Simulation summary

When O_i in a-In-Ga-Zn-O (In:Ga:Zn = 3:1:1) (in the -1 charge state, O bonding to Ga, Ga and In at 1.93, 1.95 and 2.10 Å, respectively) is calculated with r²SCAN (remark: a learned potential made the glass; a lower form of another sort isn't counted), the Bader charge q_Bader of that O is -1.17 e.
When O interstitial in amorphous Ga₂O₃ (charge -1, with O bonded to Ga at 1.84 Å, Ga at 1.86 Å) is calculated with r²SCAN (remark: a learned potential made the glass), the Bader charge q_Bader of that O is -1.01 e.
We ran r²SCAN on O interstitial in amorphous InGaZnO₄ (charge -1, with O bonded to Zn at 1.98 Å, In at 2.07 Å, Zn at 2.14 Å, In at 2.43 Å) (remark: a learned potential made the glass) and found that its Bader charge q_Bader of that O is -1.05 e.
We ran r²SCAN on O_i in a-In-Ga-Zn-O (In:Ga:Zn = 3:2:1) (charge -1, with O bonded to Zn at 2.07 Å, In at 2.08 Å, In at 2.10 Å, Ga at 2.17 Å) (remark: a learned potential made the glass) and found that its Bader charge q_Bader of that O is -1.28 e.
We ran r²SCAN on interstitial O in amorphous Ga-Zn oxide (Ga:Zn = 5:1) (charge -1, with O bonded to Ga at 1.88 Å, Ga at 1.98 Å) (remark: a learned potential made the glass) and found that its Bader charge q_Bader of that O is -1.01 e.
When O_i in a-In-Ga-Zn-O (In:Ga:Zn = 4:1:1) (charge -1, with O bonded to Ga at 1.91 Å, Zn at 2.15 Å, In at 2.30 Å) is calculated with r²SCAN (remark: a learned potential made the glass; a lower form of another sort isn't counted), the Bader charge q_Bader of that O is -0.85 e.
When oxygen interstitial defect in a-In-Zn-O, In/Zn = 2/1 (defect charge state -1, O forming 2.13, 2.23 and 2.36 Å bonds with In) is calculated with r²SCAN (remark: a learned potential made the glass), the Bader charge q_Bader of that O is -0.99 e.
When O_i in a-In-Ga-Zn-O (In:Ga:Zn = 2:1:3) (charge -1, with O bonded to In at 2.11 Å, In at 2.15 Å) is calculated with r²SCAN (remark: a learned potential made the glass), the Bader charge q_Bader of that O is -0.88 e.
When interstitial O in amorphous In-Ga oxide (In:Ga = 1:2) (charge -1, with O bonded to Ga at 1.80 Å, Ga at 1.84 Å, In at 2.27 Å) is calculated with r²SCAN (remark: a learned potential made the glass), the Bader charge q_Bader of that O is -1.27 e.
We ran r²SCAN on O_i in a-In-Ga-Zn-O (In:Ga:Zn = 10:1:1) (defect charge state -1, O forming 2.11, 2.15 and 2.35 Å bonds with In) (remark: a learned potential made the glass) and found that its Bader charge q_Bader of that O is -0.93 e.
We ran r²SCAN on O_i in a-In-Ga-Zn-O (In:Ga:Zn = 1:4:1) (defect charge -1, one O–Ga bond (2.02 Å) and two O–In bonds (2.10, 2.20 Å)) (remark: a learned potential made the glass) and found that its Bader charge q_Bader of that O is -0.92 e.
When interstitial O in amorphous In-Ga oxide (In:Ga = 2:1) (charge -1, with O bonded to Ga at 2.00 Å, In at 2.17 Å, In at 2.19 Å, In at 2.25 Å) is calculated with r²SCAN (remark: a learned potential made the glass), the Bader charge q_Bader of that O is -1.29 e.
We ran r²SCAN on O_i in a-In-Ga-Zn-O (In:Ga:Zn = 1:3:6) (charge -1, with O bonded to Ga at 1.96 Å, Zn at 2.00 Å, Ga at 2.13 Å) (remark: a learned potential made the glass; a lower form of another sort isn't counted; the holes would rather be in the valence band) and found that its Bader charge q_Bader of that O is -1.00 e.
We ran r²SCAN on interstitial O in amorphous In-Ga-Zn oxide (In:Ga:Zn = 1:3:2) (charge -1, with O bonded to Ga at 2.05 Å, In at 2.42 Å, In at 2.44 Å) (remark: a learned potential made the glass) and found that its Bader charge q_Bader of that O is -0.89 e.
When interstitial O in amorphous In-Ga-Zn oxide (In:Ga:Zn = 1:2:1) (charge -1, with O bonded to Ga at 1.87 Å, Ga at 1.98 Å) is calculated with r²SCAN (remark: a learned potential made the glass), the Bader charge q_Bader of that O is -0.91 e.